Calculated properties

With r2SCAN with the gap of HSE06, with independent particles, we obtain for rhombohedral Bi₃Ir₈Sb₅Se₅S₃ [R3, No. 146] an Im(ñ) of the film at 365 nm of 2.40 and a film refractive index at 365 nm of 4.05.